Simulation summary

[r2SCAN] HoIrSn [P-62m, #189]: resistivity at 300 K = 55.0 μΩ cm
[HSE06] thortveitite-type Sc2Si2O7, oxygen 1s core state: binding energy from the valence band top = 527.05 eV
[r2SCAN] LuGaO3 [P6_3cm, #185] (remark: signs depend on the cell's orientation): Pockels coefficient (r33) = -0.83 pm/V, Pockels coefficient (r51) = 0.43 pm/V, Pockels coefficient (r13) = 0.11 pm/V
[r2SCAN + spin-orbit coupling] ordered AgInTe0.5S1.5 [C2, #5] (remark: The undoped crystal's own electrons and holes change the coefficient by 10 μV/K or more up to 10¹⁹ per cm³ at 900 K, and the second set's often at heavier doping and lower temperature too. Those values hang on the gap, and on giving electrons and holes the same relaxation time. r2SCAN usually makes a gap too narrow. HSE06 gives these bands a gap of 1.29 eV): undoped Seebeck coefficient (600 K) = -501 μV/K, undoped Seebeck coefficient (900 K) = -354 μV/K
[r2SCAN + spin-orbit coupling] TeSe3O9 [Cc, #9], free carriers (electrons): Seebeck coefficient at 900 K (doping 1e+18 per cm³) = -727 μV/K, Seebeck coefficient at 900 K (doping 1e+19 per cm³) = -529 μV/K, Seebeck coefficient at 900 K (doping 1e+20 per cm³) = -330 μV/K, Seebeck coefficient at 900 K (doping 1e+21 per cm³) = -131 μV/K
[r2SCAN] CoSb2-type RhP2: rms displacement along one axis at 298 K (Rh) = 0.050 Å, rms displacement along one axis at 298 K (P) = 0.059 Å
[r2SCAN + spin-orbit coupling] CuCd2GaSe4 [I-42m, #121] (remark: The undoped crystal's own electrons and holes change the coefficient by 10 μV/K or more up to 10¹⁸ per cm³ at 600 K and up to 10¹⁹ at 900 K, and the second set's often at heavier doping and lower temperature too. Those values, of which some even have their sign reversed, hang on the gap, and on giving electrons and holes the same relaxation time. r2SCAN usually makes a gap too narrow. HSE06 gives these bands a gap of 1.29 eV): undoped conductivity over relaxation time (a, 300 K) = 3.3e-05 ×10¹⁸ per Ω m s, undoped conductivity over relaxation time (a, 600 K) = 0.023 ×10¹⁸ per Ω m s, undoped conductivity over relaxation time (a, 900 K) = 0.27 ×10¹⁸ per Ω m s, undoped conductivity over relaxation time (c, 300 K) = 3.2e-05 ×10¹⁸ per Ω m s, undoped conductivity over relaxation time (c, 600 K) = 0.023 ×10¹⁸ per Ω m s, undoped conductivity over relaxation time (c, 900 K) = 0.26 ×10¹⁸ per Ω m s
[r2SCAN] La3InS6 [P2_12_12, #18] (remark: signs depend on the cell's orientation): second-harmonic coefficient (d14) = -1.61 pm/V
[r2SCAN] Fe2Co3Ge [P-3m1, #164], at 600 K (remark: metallic, and in good metals electrons carry most of the heat; the lattice part leaves out scattering by electrons, so may be too high): lattice thermal conductivity (a) = 14 W/(m K), lattice thermal conductivity (b) = 14 W/(m K), lattice thermal conductivity (c) = 14 W/(m K)
[r2SCAN] BaCu2SiS4 [I222, #23]: volume = 22.4 Å³/atom
[r2SCAN] Ba3B6O11(OH)2 [Pc, #7] (remark: signs depend on the cell's orientation): piezoelectric strain coefficient (d11) = 0.0 pC/N, piezoelectric strain coefficient (d12) = -2.0 pC/N, piezoelectric strain coefficient (d13) = 0.6 pC/N, piezoelectric strain coefficient (d15) = 6.4 pC/N, piezoelectric strain coefficient (d24) = 2.5 pC/N, piezoelectric strain coefficient (d26) = -1.1 pC/N
[r2SCAN] CrV3Se6 [P-1, #2], at 600 K: frequency below which heat is carried (50%) = 49 cm-1, frequency below which heat is carried (90%) = 138 cm-1
[r2SCAN] Ca2MgO3 [P-3m1, #164]: highest mode slope = 4.6 cm-1/GPa, highest mode Gruneisen parameter = 1.03, least Gruneisen parameter of modes from 50 cm-1 = 1.03, bulk modulus = 129 GPa
[r2SCAN] LaPd2In [P6_3/mmc, #194]: resistivity at 300 K (a) = 16 μΩ cm, resistivity at 300 K (c) = 41 μΩ cm
[r2SCAN] AuSbO3 [C2/m], at 300 K: lattice thermal conductivity = 16 W/(m K), isotopically pure lattice thermal conductivity = 16 W/(m K), lattice thermal conductivity in 100 nm grains = 8.6 W/(m K), lattice thermal diffusivity = 7.7 mm²/s, isochoric heat capacity = 2.04 MJ/(m³ K), heat capacity weighted anharmonic linewidth percent of frequency = 0.95
[r2SCAN+rVV10] MnZrTe3 [P2_1/m, #11] (remark: without LO-TO splitting): highest zone-center phonon = 200 cm-1
[r2SCAN] Sr6MnN5 [P6_3/mcm, #193]: rms displacement along one axis at 0 K (Sr) = 0.043 Å, rms displacement along one axis at 0 K (Mn) = 0.040 Å, rms displacement along one axis at 0 K (N) = 0.066 Å
[r2SCAN] SrYRh4 [F-43m, #216]: plasma energy = 4.5 eV, root mean square Fermi speed = 0.47 ×10⁶ m/s, states of both spins at Fermi level = 0.64 per eV per atom, electron phonon coupling lambda = 0.43, transport electron phonon coupling = 0.44, phonon energy below which half of the transport coupling lies = 14 meV
[r2SCAN] Sc4Sn2CN [P-3m1, #164]: electron phonon coupling lambda = 0.31, three lowest branches share of lambda = 31 %, superconducting temperature = 0.00 K, superconducting temperature anisotropic = 0.36 K, Sommerfeld coefficient with phonon enhancement = 11 mJ/(K² mol of formula units), states of both spins at Fermi level = 0.46 per eV per atom
[r2SCAN + spin-orbit coupling] IrBi2 [P21/c], electrons (remark: The undoped crystal's own electrons and holes change the coefficient by 10 μV/K or more up to 10¹⁹ per cm³ at 300 K, up to 10²⁰ at 600 K and up to 10²⁰ at 900 K, and the second set's often at heavier doping and lower temperature too. Those values, of which some even have their sign reversed, hang on the overlap, and on giving electrons and holes the same relaxation time. HSE06 gives these bands a gap of 0.07 eV): highest power factor over relaxation time (with a coefficient of at least 100 microvolt per K, 600 K) = 35 ×10¹⁰ W/(m K² s)
[r2SCAN] ZnScRhO4 [Imma, #74]: Frohlich coupling (hole) = 2.3, Frohlich coupling (electron) = 1.3
[r2SCAN] HfNiGe [F-43m, #216] (remark: signs depend on the cell's orientation): electrons' part of the Pockels coefficient (r41) = 1.86 pm/V
[r2SCAN + spin-orbit coupling] ordered In0.5Al0.5Sb [P-4m2, #115], free holes (remark: The undoped crystal's own electrons and holes change the coefficient by 10 μV/K or more up to 10¹⁸ per cm³ at 900 K, and the second set's often at heavier doping and lower temperature too. Those values hang on the gap, and on giving electrons and holes the same relaxation time. r2SCAN usually makes a gap too narrow. HSE06 gives these bands a gap of 1.02 eV): Seebeck coefficient at 900 K (doping 1e+18 per cm³) = 464 μV/K, Seebeck coefficient at 900 K (doping 1e+19 per cm³) = 381 μV/K, Seebeck coefficient at 900 K (doping 1e+20 per cm³) = 205 μV/K, Seebeck coefficient at 900 K (doping 1e+21 per cm³) = 84 μV/K
[r2SCAN] Ca2NI [P6_3/mmc, #194]: rms displacement along one axis at 298 K (Ca) = 0.091 Å, rms displacement along one axis at 298 K (N) = 0.093 Å, rms displacement along one axis at 298 K (I) = 0.096 Å